Calculated properties

## amorphous multicomponent oxide with In, Ga and Zn cations in a mole ratio of 2:1:2, Ga atom (bonded to 5 O; 3.49 Å from the defect) at interstitial H (charge -1; as H on metal; nearest metals Ga at 1.6 Å, Ga at 2.1 Å, Zn at 2.9 Å, Ga at 3.2 Å and Ga at 3.2 Å)
HSE06 on r2SCAN geometries results
remark: such values missed their lab check; a learned potential made the glass; usually not the lowest form at this charge
quadrupole interaction constant C_Q of the ⁷¹Ga nucleus: 19.1 MHz

## amorphous Ga2O3 (a-Ga2O3), Ga atom (bonded to 4 O; 3.46 Å from the defect) at an O vacancy holding two H (charge 0; as two H on metals; the missing O was bonded to 3 Ga; nearest metals Ga at 1.7 Å, Ga at 1.9 Å, Ga at 2.1 Å, Ga at 2.9 Å and Ga at 3.2 Å)
r²SCAN results
remark: such values missed their lab check; a learned potential made the glass
quadrupole interaction constant C_Q of the ⁷¹Ga nucleus: -17.2 MHz
asymmetry parameter η of the electric field gradient tensor: 0.20

## amorphous multicomponent oxide with In, Ga and Zn cations in a mole ratio of 1:1:2, Ga atom (with a share of the trapped electrons; neighbours O at 1.87, 1.90 and 1.93 Å; nearest metal Zn at 2.53 Å; 1.55 Å from the defect) at an O vacancy (charge 0; the missing O was bonded to 1 Ga and 2 Zn; nearest metals Ga at 1.5 Å, Zn at 1.6 Å, Zn at 1.7 Å, Zn at 3.2 Å and Ga at 3.3 Å)
r²SCAN results
remark: such values missed their lab check; a learned potential made the glass
quadrupole interaction constant C_Q of the ⁷¹Ga nucleus: -7.0 MHz
asymmetry parameter η of the electric field gradient tensor: 0.49

## amorphous InGaZnO4 of low density (4.75 g/cm³), Ga atom (bonded to 4 O; 3.88 Å from the defect) at an O vacancy (charge +2; the missing O was bonded to 1 Ga and 2 Zn; nearest metals Ga at 2.5 Å, Zn at 2.8 Å, Zn at 2.9 Å, In at 3.0 Å and Ga at 3.7 Å)
LAK on r2SCAN geometries results
remark: such values missed their lab check; a learned potential made the glass; the sign means little, as η is near 1
quadrupole interaction constant C_Q of the ⁷¹Ga nucleus: -9.3 MHz